Compound & Symmetry & System & Method & Result \\
\hline
In$_2$Ti$_8$N$_7$ & P-6m2, No. 187 & neutral vacancy on the In sublattice, In-rich & DFT (LDA) & formation energy 1.14 eV \\
CsNi20N4 & Cmmm & (010) surface & RPBE & surface energy 0.19 J/m² \\
Mo$_3$N (100) surface & Amm2, No. 38 & - & DFT (r2SCAN) & work function 5.56 eV \\
Rb$_2$CuSb & Cmcm, No. 63 & - & DFT (r2SCAN) & shear modulus 7 GPa; Young's modulus 17 GPa \\